Simulation summary

Within r2SCAN, tetragonal Pt<sub>4</sub>Pd<sub>4</sub>Bi (space group I4/mmm) is found to have a volume per atom of 16 Å^3/atom.
Within r2SCAN, a film, in (0001) orientation, of lanthanum (La) (ca. 15 Å thick, outermost lanthanum exchanged for calcium) is found to have a DOS near E<sub>F</sub> (about ±0.2 eV) of 2.140 states/eV per atom.
A neutral O vacancy (site 2 of 3) in Sr2Bi2O5 (space group P21/c) (36-atom cell, from the pure elements) was studied in HSE06 (remark: doubtful: it includes the strain energy of another functional's geometry), where its formation energy E<sub>f</sub> equals 3.4 eV.
Within PBEsol, cubic Sn<sub>3</sub>CdS<sub>4</sub> (space group Pm-3m) is found to have a DOS near E<sub>F</sub> (about ±0.4 eV) of 0.159 states/eV per atom.
A neutral native Pb interstitial in orthorhombic Ba<sub>3</sub>Ti<sub>2</sub>PbO<sub>9</sub> (space group Amm2) (supercell size: 30 atoms) was studied in WC, where its calculated E<sub>LUMO</sub> − E<sub>HOMO</sub> equals 0.000 eV.
Within PBEsol, rhombohedral Pb<sub>3</sub>Sn<sub>2</sub>STe<sub>4</sub> (space group R3m) is found to have a formation energy from the elements of -0.4 eV atom⁻¹.
The (010) surface of PdZn5 (space group Amm2) (4.2 Å film) was studied in HSE06 (remark: doubtful), where its DOS near E<sub>F</sub> (about ±0.2 eV) equals 0.331 states/eV per atom.
Within r2SCAN, tetragonal W<sub>2</sub>FeB<sub>2</sub> (space group P4/mbm) is found to have a DOS near E<sub>F</sub> (about ±0.4 eV) of 0.409 states/eV per atom, a spin polarisation near the Fermi level of -8.10 % and a highest spin moment of any atom of 1.986 μB.